Computed values

We ran HSE on Ge on La's site next to interstitial O in hexagonal La2O3 (P-3m1) (charge 0, spin 1/2, about C1 symmetry, nucleus: La with 8 O at 2.39 to 2.82 Å, 2.82 Å from the atom with the most spin, mean of 2 alike) (remark: this charge is never the stable one; the isotropic part lacks core polarization) and found that its isotropic ¹³⁹La hyperfine coupling a is -19.1 MHz and its axial ¹³⁹La hyperfine coupling b (A∥ = a + 2b) is -1.48 MHz.